| Compound | Space group | System | Functional | Calculated smallest direct gap [eV] |
|---|---|---|---|---|
| ordered Ge0.3Si0.7 | #44 | +1% uniaxial deformation along [010] | r2SCAN | 0.567 |
| ZnLiKTe2 | #119 | - | PBEsol | 1.585 |